First-principles data

At the rVV10 level, monoclinic Cd1 I2 O2 Sr2 in C2/m shows a Hill shear modulus of 15.93 GPa, an E_VRH of 41.90 GPa, a Poisson's ratio ν_H in the Hill approximation of 0.315, a polycrystalline longitudinal elastic wave velocity v_l of 3.372 km s⁻¹ and a shear sound speed (polycrystalline) of 1.753 km s⁻¹.
At the r2SCAN level, rhombohedral Cu1 O3 Pt1 in R-3 shows a crystal density of 9.489 g/cm^3, an average nearest-neighbor distance ⟨d_NN⟩ of 1.988 angstrom, an a-axis lattice constant of 5.226 angstrom, a lattice constant c of 13.61 angstrom and a Cu-site bond length averaged over the 6 nearest neighbours of 2.133 angstrom.
Measurements on ZnS (phase not stated) find a refractive index of 2.36 (at 600 nm). At the BEEF-vdW level, rock-salt ZnS in Fm-3m shows a reflectivity R(λ = 589 nm) of 32.13 %, a RI at 589 nm of 3.617, an Im(ñ) at 589 nm of 0.028, a RI at 193 nm of 1.596 and an Im(ñ) at 193 nm of 2.229.
At the PET-OMat-S+D3(BJ) (machine-learned potential) level, cubic H6 Pd1 Rb2 in Fm-3m shows a Hill shear modulus of 7.32 GPa, an E_VRH of 19.09 GPa, a c11 of 25.53 GPa, a c12 of 11.51 GPa, a c44 of 7.54 GPa and a Poisson's ratio ν_H in the Hill approximation of 0.303.